{"formula": "Sr6Sb3As", "sg": "#14", "xc": "r2SCAN+rVV10 shifted to the HSE06 gap", "refractive index at long wavelengths": 2.79, "electronic permittivity": 7.76, "refractive index at 589 nm": 3.70, "birefringence at long wavelengths": 0.066, "birefringence at 589 nm": 0.387, "onset of direct absorption at 1 per μm [eV]": 1.56}
{"formula": "Fr2NaNiF6", "sg": "#139", "xc": "r2SCAN+U shifted to the HSE06 gap", "refractive index at long wavelengths": 1.60, "electronic permittivity": 2.57, "refractive index at 589 nm": 1.63, "birefringence at long wavelengths": 0.063, "birefringence at 589 nm": 0.071, "Abbe number": 36}
{"formula": "Mg3HgTe4", "sg": "#215", "xc": "r2SCAN+rVV10 shifted to the HSE06 gap", "refractive index at long wavelengths": 2.49, "electronic permittivity": 6.22, "refractive index at 589 nm": 2.88, "onset of direct absorption at 1 per μm [eV]": 2.01, "calculated onset above band gap [eV]": 0.03, "onset of direct absorption at 10 per μm [eV]": 2.65}
{"formula": "Pb3O2Br2", "sg": "#62", "xc": "r2SCAN+rVV10 shifted to the HSE06 gap", "refractive index at long wavelengths": 2.28, "electronic permittivity": 5.19, "refractive index at 589 nm": 2.39, "birefringence at long wavelengths": 0.034, "birefringence at 589 nm": 0.053, "Abbe number": 15}
{"formula": "CH3CeO7S", "sg": "P43", "xc": "r2SCAN+U shifted to the HSE06 gap", "refractive index at long wavelengths": 1.61, "electronic permittivity": 2.59, "refractive index at 589 nm": 1.62, "birefringence at long wavelengths": 0.019, "birefringence at 589 nm": 0.020, "Abbe number": 78}
{"formula": "C16H16N2O3S", "sg": "#2", "xc": "r2SCAN+rVV10 shifted to the HSE06 gap", "refractive index at long wavelengths": 1.84, "electronic permittivity": 3.38, "refractive index at 589 nm": 1.91, "birefringence at long wavelengths": 0.386, "birefringence at 589 nm": 0.466, "Abbe number": 13}
{"formula": "Hg3In2S6", "sg": "R3", "xc": "r2SCAN+rVV10 shifted to the HSE06 gap", "refractive index at long wavelengths": 2.55, "electronic permittivity": 6.50, "refractive index at 589 nm": 2.75, "birefringence at long wavelengths": 0.065, "birefringence at 589 nm": 0.188, "onset of direct absorption at 1 per μm [eV]": 1.54}
{"formula": "SmScGe2O7", "sg": "#5", "xc": "r2SCAN shifted to the HSE06 gap", "refractive index at long wavelengths": 1.82, "electronic permittivity": 3.30, "refractive index at 589 nm": 1.84, "birefringence at long wavelengths": 0.053, "birefringence at 589 nm": 0.055, "Abbe number": 48}
{"formula": "K2NaZnB5O10", "sg": "#15", "xc": "r2SCAN shifted to the HSE06 gap", "refractive index at long wavelengths": 1.53, "electronic permittivity": 2.33, "refractive index at 589 nm": 1.54, "birefringence at long wavelengths": 0.019, "birefringence at 589 nm": 0.020, "Abbe number": 71}
{"formula": "C30H22Cl6N6Pd", "sg": "P-1", "xc": "r2SCAN+rVV10 shifted to the HSE06 gap", "refractive index at long wavelengths": 1.98, "electronic permittivity": 3.93, "refractive index at 589 nm": 2.27, "birefringence at long wavelengths": 0.489, "birefringence at 589 nm": 1.054, "onset of direct absorption at 1 per μm [eV]": 2.47}
{"formula": "C11H7ClN4O", "sg": "#2", "xc": "r2SCAN+rVV10 shifted to the HSE06 gap", "refractive index at long wavelengths": 1.88, "electronic permittivity": 3.52, "refractive index at 589 nm": 1.97, "birefringence at long wavelengths": 0.585, "birefringence at 589 nm": 0.717, "Abbe number": 11}
{"formula": "Pb2Te3", "sg": "#15", "xc": "r2SCAN+rVV10 shifted to the HSE06 gap", "refractive index at long wavelengths": 4.28, "electronic permittivity": 18.3, "refractive index at 589 nm": 5.29, "birefringence at long wavelengths": 0.490, "birefringence at 589 nm": 0.775, "onset of direct absorption at 1 per μm [eV]": 0.88}
{"formula": "Cs2HfBi2", "sg": "#72", "xc": "r2SCAN shifted to the HSE06 gap + spin-orbit coupling", "refractive index at long wavelengths": 2.86, "electronic permittivity": 8.18, "refractive index at 589 nm": 2.64, "birefringence at long wavelengths": 0.995, "birefringence at 589 nm": 0.404, "onset of direct absorption at 1 per μm [eV]": 0.75}
{"formula": "Mg6CdZnO8", "sg": "#123", "xc": "r2SCAN shifted to the HSE06 gap", "refractive index at long wavelengths": 1.81, "electronic permittivity": 3.27, "refractive index at 589 nm": 1.84, "birefringence at long wavelengths": 0.006, "birefringence at 589 nm": 0.007, "Abbe number": 44}
{"formula": "LaZnBiO", "sg": "#129", "xc": "r2SCAN shifted to the HSE06 gap", "refractive index at long wavelengths": 3.44, "electronic permittivity": 11.9, "refractive index at 589 nm": 4.37, "birefringence at long wavelengths": 0.205, "birefringence at 589 nm": 0.626, "onset of direct absorption at 1 per μm [eV]": 1.86}
{"formula": "Ca3Sn2S7", "sg": "#173", "xc": "r2SCAN+rVV10 shifted to the HSE06 gap", "refractive index at long wavelengths": 2.22, "electronic permittivity": 4.92, "refractive index at 589 nm": 2.32, "birefringence at long wavelengths": 0.097, "birefringence at 589 nm": 0.111, "onset of direct absorption at 1 per μm [eV]": 3.10}